Compound & Symmetry & Case & Functional & Result \\
\hline
m-hafnium(IV) oxide & - & C_O-Si_Hf pair, C1-symmetric defect at the 3-fold O site, q = +2 & HSE06 at r²SCAN's lattice & mean distance from C to 2 O neighbours (for the defect's C) 1.443 Å; mean distance from Si to 2 O neighbours (for the defect's Si) 1.739 Å \\
monoclinic HfZrO4 (hafnium zirconate) & Pc & C_O-Mg_Hf pair, orthorhombic (polar), (001) planes occupied alternately by Hf and Zr, defect charge +2, O site with CN = 3, C1 local symmetry & PBEsol at r²SCAN's lattice & mean distance from C to 2 O neighbours (for the defect's C) 1.313 Å \\
α-aluminum(III) oxide & R-3c & C_O-Ca_Al pair, q = +1, point group C1 & HSE06 at r²SCAN's lattice & mean distance from C to 2 O neighbours (for the defect's C, 80-site cell, one k-point) 1.511 Å \\